First-principles data

| formula | symmetry | system | functional | result |
|---|---|---|---|---|
| Mo | - | (001) film, about 8 Å thick, with W for the outermost Mo | MS2 | DOS near EF (about ±0.2 eV) 1.297 states/eV per atom |
| SnGeC₂ | #160 | - | PET-OMAD-S (machine-learned potential) | Voigt–Reuss–Hill shear modulus 98.77 GPa; aggregate Young's modulus Y (VRH) 242.3 GPa |
| Cd₆TeS₃Se₂ | #8 | - | DFT-r2SCAN | CBM effective mass 0.12 m₀ |
| SnSiC₂ | #160 | (11-20) slab, 6.7 Å slab | DFT-PBE | E_surf 1.82 J/m2 |